DFT results

Compound & System & Functional & Remark & Result \\
\hline
hydrogen-covered silicon (001) 2×1 surface & reaction GaCl3(g) + H* → GaCl2* + HCl(g) (exchange with a surface group; the two bonds swap partners) at a surface Si atom, in-plane supercell area 2.36 nm² & HSE06-D3(BJ)//r2SCAN+rVV10 & not checked against measurements & E_ads before reaction (negative = bound) -0.80 eV; energy of reaction between isolated reactants and isolated products -0.01 eV; reaction energy to the adsorbed product state, referenced to the separated reactants, before desorption -0.41 eV; desorption energy of the gaseous product 0.39 eV \\
OH-terminated α-cristobalite SiO2(101) (4.9 single silanols/nm²) & etch step (*NH)(*O)2SiF + HCl(g) → (*O)2SiClF···*NH2 (HCl adding across the Si-N back bond; NH in place of one of the site's O neighbours), 1.63 nm² slab cell & HSE06-D3(BJ)//r2SCAN+rVV10 & not checked against measurements & E_ads before reaction (negative = bound) -0.37 eV; ΔE from the separated reactants to the product 0.26 eV; minimum ΔE_rxn over the sites sampled (separated reactants → product) 0.05 eV \\